Calculated properties

| Formula | Symmetry | Theory | Calculated band gap [eV] |
|---|---|---|---|
| PdTiF8 | C2 | r²SCAN | 1.74 |
| ZnInSnN3 | Cm | HSE06 with spin-orbit coupling | 0.75 |
| FeVO2(OH)2 | Fdd2 | HSE06 | 2.38 |
| sodium yttrium double carbonate (NaY(CO3)2) | R-3c | an optimally tuned hybrid with spin-orbit coupling | 8.63 |
| Mg2BN2Br | C2/m | HSE06 | 3.82 |
| CsInO2 | R-3m | r2SCANh | 3.59 |
| manganous sulfide (MnS) | P63mc | HSE06 | 4.02 |
| MnNi3N | Pmmm | HSE06 | 0.00 |
| PtTiF6 | R-3 | HSE06 | 3.35 |
| NiSe2I2Br4 | P-1 | HSE06 | 2.08 |
| CsBiCl6 | R-3 | HSE06 | 2.01 |
| Sc2BPS6 | R3 | evGW0 | 3.06 |